TaV2Nb3N6 in P-62m, (10-10) surface, 13.0 Å film | MS2 | density of states N(E) averaged over approximately EF ± 0.2 eV: 0.432 states/eV per atom
CaMnO3 in Pnma | LDA (remark: not the ground state) | maximum spin magnetic moment on a single atom: 2.579 μ_B [measured: ordered moment 2.6 μB (perovskite, for Mn, neutron diffraction)]
ordered Sn₀.₅Ge₀.₂₅Si₀.₂₅O₂ in Cmm2, neutral v_Sn (site 1 of 2), 24-atom cell, chemical potentials of the pure elements | SCAN (remark: doubtful: it includes the strain energy of another functional's geometry) | ΔEf: 12.05 eV
Al₃In₃As₅P in Cm | r2SCAN | mass density: 4.596 g/cm^3 | ⟨dNN⟩: 2.478 angstrom | a: 21.48 angstrom | b-axis length: 4.120 angstrom | length of lattice vector c: 6.784 angstrom | β (conventional cell): 90.03 degrees
SC16 gallium monoarsenide in Pa-3 | LDA | a: 6.891 angstrom
ordered HfSnSe₀.₅S₃.₅ in P1 | LDA (remark: doubtful: it includes the strain energy of another functional's geometry) | formation energy per atom: -0.98 eV atom⁻¹
CdInAlO₄ (cadmium indium aluminum oxide) in R3m | PBEsol | lowest optical phonon frequency at Γ (imaginary shown as negative): 68.10 cm⁻¹
berndtite (stannic sulfide) in P-3m1, freestanding sheet, layer number N = 1 | LDA (remark: doubtful: it includes the strain energy of another functional's geometry) | formation energy per atom: -0.49 eV atom⁻¹
ordered NaMnAs₀.₅Sb₀.₅ in P4mm, Zr_Na (9-fold site), 1/8 substitution | PBEsol | a: 4.106 angstrom | length of lattice vector c: 7.119 angstrom | average distance from the impurity site to the 9 nearest atoms: 2.910 angstrom | atomic volume change ΔΩ/Ω0: -4.380 %
SnPtSe₄ (tin platinum selenide) in C2/m, freestanding sheet, layer number N = 1 | PBE+D3(BJ) | theoretical lowest direct band-gap energy E_dir: 1.274 eV
MoSeS (molybdenum sulfoselenide) in C2/m, freestanding sheet, 2 layers thick | PBE+D3(BJ) | valence band maximum below the vacuum level: 5.20 eV
defect chalcopyrite zinc gallium sulfide, neutral Sᵢ, 35-atom cell, chemical potentials of the pure elements | PBEsol | ΔEf: 1.94 eV